DFT results

- (3 NH2 + 1 NH3) per 4 top Al atoms on AlN(0001), bis(ethylcyclopentadienyl)ruthenium adsorbed, lateral cell area: 1.00 nm²: r²SCAN+rVV10 (remark: crowded by its periodic images; the polar slab has an unscreened field) shortest H–N distance between the molecule and the surface (H in the molecule, N in the surface) 2.46 Å, Q_Bader(adsorbate) -0.03 e